Computed values

Task: estimate the HSE06 result for Ba$_2$I$_3$Br in P$\bar{3}$m1 (remark: doubtful: two programs disagree under PBEsol).
Answer: electron effective mass 0.37 mₑ